Crystal & Case & Theory & Remark & Work function Φ of the uncoated substrate [eV] \\
\hline
clean Al(111) & ordered monolayer of the carboxylic acid C9H18O2 (R-COOH → RCOO* + ½ H2, R = octyl), 4.84 molecules per nm², 1 per cell & r2SCAN+rVV10 on rev-vdW-DF2 geometries & not checked against measurements & 4.21 \\